| Compound | Case | Method | Remark | Change in adsorption energy from the clean surface (positive if weaker) [eV] |
|---|---|---|---|---|
| SiH3SiH2 adsorbed on Ru/Si-terminated CsCl-type RuSi(110) precovered with 16.5 Ru per nm² | simulation cell of 0.97 nm² in the surface plane | optB88-vdW//rev-vdW-DF2 | the same calculation in rev-vdW-DF2 missed its lab check on clean surfaces; the program warned about an electronic state; an adsorbed state may be short-lived; a bond is so stretched that an adsorbate may be little more than its pieces | -0.09 |
| Mo(N(CH₃)₂)4 adsorbed on Al-precovered Mo(321) (5.4 Al/nm²) | simulation cell of 1.67 nm² in the surface plane | rev-vdW-DF2 | this method missed its lab check on clean surfaces; an adsorbed state may be short-lived; the clean surface was searched harder than the layer | 1.55 |